Computed values

C at the 86° (8 -9 1 5)/(4 -3 -1 -15) asymmetric GB in hcp Ru, lowest-energy decoration found, 3.86 solute atoms per nm² by RPBE (remark: not checked against measurements; the solute changed the boundary's structure) => segregation energy from its most stable site in bulk Ru, mean per solute atom (negative if bound) -1.41 eV